Calculated properties

r2SCAN+rVV10 run on fluorinated monoclinic ZrO2(-111), with 18.0 F per nm², ligand transfer F* + Al(C2H5)3 → C2H5* + AlF(C2H5)2, which hands C2H5 to a top Zr atom (originally bonded to 5 F and 3 O), 1.33 nm² cell (remark: not checked against measurements; the starting site has a lower form; the surface is metastable, as it has a lower form) finished: ΔE of the deepest bound state found vs. the separated reactants = -1.93 eV, ΔEr from the lowest-energy bound state found to the separated products = 2.01 eV
ωB97M-V//r2SCAN+rVV10 run on YF3 (010) surface, ligand transfer F* + TiCl4 → Cl* + TiFCl3, which hands Cl to a top Y atom (originally bonded to 8 F), in-plane supercell area: 1.66 nm2 (remark: not checked against measurements) finished: ΔE of the deepest bound state found vs. the separated reactants = -1.37 eV, ΔEr from the lowest-energy bound state found to the separated products = 1.21 eV
r2SCAN+rVV10 run on ZnF2 (110) surface, ligand transfer F* + Al(CH3)3 → CH3* + AlF(CH3)2, which hands CH3 to a top Zn atom (originally bonded to 5 F), in-plane supercell area: 1.65 nm2 (remark: not checked against measurements) finished: ΔE of the deepest bound state found vs. the separated reactants = -2.15 eV, ΔEr from the lowest-energy bound state found to the separated products = 2.28 eV
HSE06-D3(BJ)//r2SCAN+rVV10 run on HfO2(-111) (monoclinic, fluorinated surface, 18.3 F/nm²), ligand transfer F* + SnCl4 → Cl* + SnFCl3, which hands Cl to a top Hf atom (originally bonded to 5 F and 3 O), in-plane supercell area: 1.31 nm2 (remark: not checked against measurements; the starting site has a lower form; the surface is metastable, as it has a lower form) finished: ΔE of the deepest bound state found vs. the separated reactants = -0.86 eV, ΔEr from the lowest-energy bound state found to the separated products = 1.56 eV
rev-vdW-DF2//r2SCAN+rVV10 run on (01-12) surface of GaF3 with one extra GaF3 unit, ligand transfer F* + AlCl(CH3)2 → CH3* + AlFCl(CH3), which hands CH3 to the added Ga atom (originally bonded to 6 F), in-plane supercell area: 2.01 nm2 (remark: not checked against measurements) finished: ΔE of the deepest bound state found vs. the separated reactants = -3.62 eV, ΔEr from the lowest-energy bound state found to the separated products = 2.05 eV
r2SCAN+rVV10 run on α-AlF3(11-20), ligand transfer F* + B(CH3)3 → CH3* + BF(CH3)2, which hands CH3 to a top Al atom (originally bonded to 5 F), 1.39 nm² cell (remark: not checked against measurements) finished: ΔE of the deepest bound state found vs. the separated reactants = -1.01 eV, ΔEr from the lowest-energy bound state found to the separated products = 1.24 eV
r2SCAN+rVV10 run on InF3 (01-12) surface, ligand transfer F* + Al(C2H5)3 → C2H5* + AlF(C2H5)2, which hands C2H5 to a top In atom (originally bonded to 6 F), in-plane supercell area: 1.17 nm2 (remark: not checked against measurements) finished: ΔE of the deepest bound state found vs. the separated reactants = -3.31 eV, ΔEr from the lowest-energy bound state found to the separated products = 2.74 eV
rev-vdW-DF2//r2SCAN+rVV10 run on F-terminated wurtzite ZnO(10-10) with 11.9 F/nm², ligand transfer F* + ZrCl4 → Cl* + ZrFCl3, which hands Cl to a top Zn atom (originally bonded to 4 F and 1 O), in-plane supercell area: 1.34 nm2 (remark: not checked against measurements; the surface is metastable, as it has a lower form) finished: ΔE of the deepest bound state found vs. the separated reactants = -2.34 eV, ΔEr from the lowest-energy bound state found to the separated products = 1.58 eV